{"formula": "unsupported 6-cation-layer ZrO₂ (-111) slab cleaved from the monoclinic P21/c phase", "case": "both faces carrying 2 H₂O each, Gd-doped (2 Gd for Zr, 1 V_O) per 44 Å² cell, dopants in the outermost cation plane", "xc": "LDA on r2SCAN+rVV10 geometries", "remark": "not checked against measurements", "solution energy (taking up bixbyite Gd2O3 and giving off monoclinic ZrO2) [eV per Gd]": -0.293}